Simulation summary

| Formula | Space group | Case | Method | Remark | Result |
|---|---|---|---|---|---|
| AlAg₄Mg₃ | I4/mmm, #139 | point defect Ca_Mg (14-fold site), 1 in 15 | PBEsol | - | D(E) averaged from about 0.4 eV below to about 0.4 eV above EF 0.258 states/eV per atom |
| Al₅NiPt₂Ru₂ | P4/mmm, #123 | neutral point defect v_Ru, 40-atom cell | PBEsol | - | D(E) averaged from about 0.4 eV below to about 0.4 eV above EF 0.374 states/eV per atom |
| VMnNiGa | F-43m | - | PBEsol | - | D(E) averaged from about 0.4 eV below to about 0.4 eV above EF 0.997 states/eV per atom; mixing energy relative to VMn₂Ga and VNi₂Ga in the Fm3̄m structure 52.02 meV per atom |
| Ga₃Sc₅ | C2/m, #12 | point defect In_Ga (site 2 of 2), 1 in 12 | r2SCAN | - | D(E) averaged from about 0.4 eV below to about 0.4 eV above EF 0.827 states/eV per atom |
| Pb₃La₅Se | P6₃/mcm, #193 | - | PBEsol | - | D(E) averaged from about 0.4 eV below to about 0.4 eV above EF 0.790 states/eV per atom |
| 2H-NbS2 | P63/mmc | Ni substituting for Nb, 1 in 8 | optPBE-vdW | doubtful: the cells may differ in a second way, such as a distortion that only some of them made, so their differences needn't come from the stated change | D(E) averaged from about 0.4 eV below to about 0.4 eV above EF 0.570 states/eV per atom |
| FeMnSr₃O₇ | I4mm, #107 | - | HSE06 | - | D(E) averaged from about 0.4 eV below to about 0.4 eV above EF 0.069 states/eV per atom; maximum site-projected spin moment 3.548 Bohr magnetons |
| Sn₆Au₃Pd | P2₁/c, #14 | - | PBEsol | - | D(E) averaged from about 0.4 eV below to about 0.4 eV above EF 0.381 states/eV per atom |
| Ge₃C₂ | I4̄m2, #119 | point defect In_Ge (site 1 of 4), 16.7% In | SOGGA | - | D(E) averaged from about 0.4 eV below to about 0.4 eV above EF 0.162 states/eV per atom |
| Ga6N5Sb | Pm | neutral N vacancy (site 5 of 5), 24-atom cell | HSE06 | - | D(E) averaged from about 0.4 eV below to about 0.4 eV above EF 0.070 states/eV per atom |
| 211 MAX phase AlTi₂C | - | point defect Sn_Al, 5.56% Sn | r2SCAN | - | D(E) averaged from about 0.4 eV below to about 0.4 eV above EF 0.368 states/eV per atom |
| AgCsF₃ | I4/mcm, #140 | - | LDA | - | D(E) averaged from about 0.4 eV below to about 0.4 eV above EF 0.258 states/eV per atom |